Simulation summary

F atom transfer from adsorbed SiHF₂ to the Si-terminated C54-TiSi₂(111) surface, leaving SiHF* / optB88-vdW//rev-vdW-DF2 (remark: not checked against measurements) / reaction energy E_rxn, non-interacting separate adsorbates 0.23 eV
clean ruthenium (0001) surface, reaction MoO2Cl2 → MoOCl2* + O* at a full inhibitor layer of acetylacetone (enol) (bound by Hacac → C5H7O2* + ½ H2; 2.5 per nm²), 1.57 nm² surface unit cell, gas-phase pressure of 10 Pa / transition-state theory on r²SCAN+rVV10 (remark: not checked against measurements; the inhibitors move aside, over an unknown barrier; the product can fall back, so it assumes a further step that takes 1 s; with estimated vibrations) / log10(r_net / s⁻¹) per site at 250 °C, competing reactions neglected -6.0 / log10(r_net / s⁻¹) per site at 400 °C, competing reactions neglected -7.7 / log10(r_net / s⁻¹) per site at 550 °C, competing reactions neglected -8.7
amorphous oxide of Ga and Zn in the atomic ratio 2:1, O atom (bonded to 2 Ga and 2 Zn; 3.12 Å from the defect) at an O vacancy (charge 0; the missing O was bonded to 1 Ga and 2 Zn; nearest metals Zn at 1.3 Å, Ga at 1.8 Å, Zn at 2.8 Å, Ga at 3.0 Å and Zn at 3.1 Å) / HSE06 on r²SCAN geometries (remark: such values missed their lab check; a learned potential made the glass; includes a lasting rearrangement of the glass) / nuclear quadrupole coupling constant C_Q of ¹⁷O -2.90 MHz
gas-phase dissociative ionization e⁻ + GaMe(hfac) → GaMe⁺ + hfac + 2 e⁻, hfac: hexafluoroacetylacetonato / r²SCAN-D4//ωB97X-D3(BJ) (remark: not checked against measurements) / thermochemical threshold at 0 K 11.23 eV
bare Mo(110), reaction Hf(NMe2)4 → C8H23HfN4* + H* (by C-H scission; Hf(NMe2)4 = tetrakis(dimethylamido)hafnium) at a full inhibitor layer of trimethoxy(propyl)silane (bound by Si(nPr)(OMe)3 → SiC5H13O2* + CH2O* + ½ H2; 2.0 per nm²), less one molecule per cell,, 1.54 nm² cell / r²SCAN+rVV10 / length of the reacting C–H bond in the transition-state structure 1.45 Å / length of the reacting H–Mo bond in the transition-state structure 1.87 Å / length of the reacting C–Mo bond in the transition-state structure 2.48 Å
CTa (space group Fm-3m), chlorine hopping between interstitial positions, in its equilibrium configuration Cl kicks out a host C atom and occupies its site / RPBE + harmonic transition-state theory on rescaled r²SCAN geometries and vibrations (remark: not checked against measurements; the small cell strains the interstitial, raising its energy; the small cell strains the saddle, raising its energy; a lower path may have been missed; most of the impurity would be trapped at vacancies, so a measured diffusivity would be lower) / log₁₀ D (D in m²/s) at 100 °C -52.1 / log₁₀ D (D in m²/s) at 400 °C -32.2 / log₁₀ D (D in m²/s) at 800 °C -23.0 / activation energy for diffusion from the Arrhenius slope at 400 °C 3.30 eV / log₁₀ of the diffusivity prefactor in m²/s at 400 °C -7.4
H interstitial in amorphous Ga₂O₃, 180-atom cell, configuration 8 / HSE06 (relaxed in HSE06) + transition-state theory with r²SCAN prefactors (remark: a learned potential made the glass; the activation energy is too high, to judge by measurements) / log10 of the defect diffusion coefficient in cm²/s at 100 °C, with the Fermi level at the CBM and trapping at charge -1 -19.1 / log10 of the defect diffusion coefficient in cm²/s at 200 °C, with the Fermi level at the CBM and trapping at charge -1 -15.5 / log10 of the defect diffusion coefficient in cm²/s at 300 °C, with the Fermi level at the CBM and trapping at charge -1 -13.1 / log10 of the defect diffusion coefficient in cm²/s at 400 °C, with the Fermi level at the CBM and trapping at charge -1 -11.4
gaseous Rh(allyl)2, name: bis(allyl)rhodium / ωB97M-V//ωB97X-D3(BJ) / Rh 4d character of the excess-electron orbital in the relaxed anion 82 % / Rh 5s character of the excess-electron orbital in the relaxed anion 8 % / C 2p character of the excess-electron orbital in the relaxed anion 8 % / RMS radius of the excess-electron orbital in the relaxed anion 1.3 Å
unsupported (11-20) nanosheet of 10 cation layers taken from the wurtzite polymorph of ZnO (P6_3mc), NH₃ coverage of 1 per 29 Å² on each side / r²SCAN on r²SCAN+rVV10 geometries (remark: not checked against measurements) / surface energy γ (mean of both faces, relative to the crystal and free NH3 at 0 K) 0.41 J/m2 / energy with respect to bulk wurtzite (P63mc) and gas-phase NH₃ at 0 K 74.7 meV per cation / E_ads per NH₃ on the clean slab (negative if exothermic) -1.369 eV
Si2N2O (space group Cmc21), Fe on Si's site, charge -2, spin 2, about C1 symmetry, nucleus: N with 2 Si at 1.64 Å and 1 Fe at 1.98 Å, 1.98 Å from the atom with the most spin / r²SCAN on HSE06 geometries (remark: in a test radical the isotropic part was over 25% off the all-electron value) / ¹⁴N isotropic hyperfine coupling constant 3.21 MHz / ¹⁴N anisotropic hyperfine constant b (A∥ = a + 2b) 0.62 MHz
AlH(CH₃)Cl adsorbed on RhAl(110) exposing both Al and Rh atoms / detailed balance with unit sticking on r²SCAN+rVV10//rev-vdW-DF2 (remark: the same calculation in rev-vdW-DF2 missed its lab check on binding energies) / desorption rate constant at 200 °C, log10(k/s⁻¹) -13.7 / desorption rate constant at 300 °C, log10(k/s⁻¹) -8.3 / desorption rate constant at 400 °C, log10(k/s⁻¹) -4.6
methylated a-SiO₂ (SiOCH model) with 2.8 Si-CH₃ and 1.4 OH per nm², reaction O-H* + AlHMe2 → O-AlMe2* + H2 (AlHMe2 = hydridodimethylaluminium), 1.45 nm² surface unit cell, gas-phase pressure of 10 Pa / transition-state theory on r²SCAN+rVV10 (remark: this method missed its lab check on sticking probabilities; one patch of a glass that a learned potential made; the slab may have a lower form) / Arrhenius activation energy for reaction from the adsorbed state (250 °C) 0.30 eV / base-10 logarithm of the Arrhenius A factor for reaction from the adsorbed precursor state in s⁻¹ at 250 °C 12.8 / decadic logarithm of the rate coefficient in s⁻¹ for reaction out of the adsorbed state at 250 °C 9.9 / common logarithm of the rate coefficient for the reverse process (per second) at 250 °C -0.6 / log10 of the reaction probability at 250 °C 0.0
amorphous HfO2 with 6.7 OH per nm², (cyclopentadienyl)tris(dimethylamido)hafnium adsorbed on a full inhibitor layer of (dimethylamino)trimethylsilane (bound by SiMe3(NMe2) + H* → SiC3H9* + C2H7N; 2.5 per nm²), 1.19 nm² cell / transition-state theory on HSE06-D3(BJ)//r²SCAN+rVV10 (remark: not checked against measurements; one patch of a glass that a learned potential made; with estimated vibrations) / kB T² d ln k_des/dT for molecular desorption at 250 °C 0.84 eV / log10 k_des (k_des in s⁻¹) for desorption of the intact molecule at 150 °C 9.0 / log10 k_des (k_des in s⁻¹) for desorption of the intact molecule at 250 °C 11.0 / log10 k_des (k_des in s⁻¹) for desorption of the intact molecule at 350 °C 12.3
NTi (space group Fm-3m), unsupported (100) film with a thickness of 0.42 nm, made, 2-layer slab / DFT-r2SCAN / N(EF) 0.579 states/(eV atom)
alpha-Al₂O₃, aluminum-site hafnium / DD-RSH-CAM (remark: this method missed its lab check on levels) / zero-phonon line (ZPL) for hole capture at q = 0 8.05 eV / reorganization energy for hole capture by the q = 0 defect 1.15 eV / mean phonon energy ħω for hole capture at q = 0 94 meV / lower bound on the Huang–Rhys factor S for hole capture in charge state 0 12.2 / classical hole capture barrier (q = 0) 10.31 eV / Eem (radiative h⁺ capture, initial charge 0) 6.90 eV
gaseous MoCpMe(CO)⁺, doublet, cation of: carbonyl(cyclopentadienyl)(methyl)molybdenum / B2GP-PLYP-D3(BJ)//ωB97X-D3(BJ) / E_elec(S = 3/2) − E_elec(S = 1/2) 0.62 eV
amorphous oxide of In and Zn in the atomic ratio 1:1, In atom (neighbours O at 2.15, 2.15, 2.20, 2.21, 2.28 and 2.32 Å; nearest metal Zn at 3.11 Å; 3.64 Å from the defect) at interstitial H (charge 0; as H on metal; nearest metals Zn at 1.7 Å, In at 2.1 Å, Zn at 2.4 Å, Zn at 2.9 Å and In at 3.0 Å) / DFT-r2SCAN (remark: a learned potential made the glass; the structure isn't a minimum in HSE06; this form is never the stable one in HSE06) / integrated s spin density within the atom's PAW sphere -0.001 electrons / p contribution to the atom's net spin in its projector augmented-wave (PAW) sphere -0.001 electrons / d-projected spin population within the atomic PAW sphere 0.000 electrons
Si-I, substitutional aluminum complexed with substitutional aluminum, energetically preferred configuration in each charge state / DFT-r2SCAN (remark: the pair may not be bound) / relaxation volume in charge state -2 with the Fermi level at the valence band maximum 10.7 Å3 / V_rel (q = -2, EF = CBM) 16.4 Å3 / strain derivative of the defect formation energy, dE_f/dε, for biaxial tension in the (001) plane, q = -2, EF at the VBM -82 meV/% / dE^f/dε under [110] uniaxial tension, charge state -2, EF = EV -38 meV/%
Rh(cod)Cp adsorbed on Rh(111) precovered with 5.1 H per nm², 1.57 nm² cell, cod: 1,5-cyclooctadiene / rev-vdW-DF2 / nearest-neighbour C_ads–Rh_surf distance 2.15 Å / maximum Rh–C bond distance in the adsorbate 2.39 Å / maximum C-C bond length within the adsorbate 1.54 Å
cleavage of the Si–N bond of the silicon nitride cluster model Si(NHSiH₃)₂F-NHSiH₃ by HCl in aqueous solution, associative route in 1 M pre-associated etchant with 3 extra explicit solvent waters, an alternative to the lowest-lying route located / ωB97M-V/SMD//B3LYP-D4 (remark: this method missed its lab check; ωB97M-V's Si-N barriers are far below those from measured etch rates) / effective activation Gibbs energy at 25 °C (maximum rise above the lowest preceding minimum, reactants included) 57.3 kJ/mol
MeNH2 adsorbed on β-Si3N4(0001) with 6.0 NH2 and 6.0 NH per nm², adsorbed without dissociation, 0.67/nm² / RPA@PBEsol//r²SCAN+rVV10 (remark: not checked against measurements) / adsorption energy, negative when adsorption is favourable -0.22 eV
hydrogen-containing amorphous carbon (36 at.% H, cell formula C₉₆H₅₄), one Ar atom / r²SCAN+rVV10 (remark: not checked against measurements; the glass is a bond-switching model) / incorporation energy at the lowest-energy site (relative to the isolated gas species, negative if bound, median of 5 supercells) -0.28 eV / median of the minimum-energy-site solution energies of 5 cells (ZPVE included, free gas as reference, negative means bound) -0.27 eV
amorphous InGaZnO4, O atom (bonded to 3 Ga; 3.28 Å from the defect) at interstitial H (charge -1; as a hydroxyl; nearest metals In at 2.6 Å, Zn at 2.6 Å, Ga at 2.7 Å, Ga at 2.8 Å and In at 3.0 Å) / DFT-r2SCAN (remark: such values missed their lab check; a learned potential made the glass; metals trap two of the electrons, and in HSE06 such forms are almost never as stable as charge +1; includes a lasting rearrangement of the glass) / nuclear quadrupole coupling constant C_Q of ¹⁷O 4.24 MHz / EFG tensor asymmetry 0.46
gas-phase dissociation Al(iBu)3 → Al(iBu)2 + iBu / PBE0-D3(BJ)//ωB97X-D3(BJ) (remark: not checked against measurements) / bond dissociation energy D_0 3.22 eV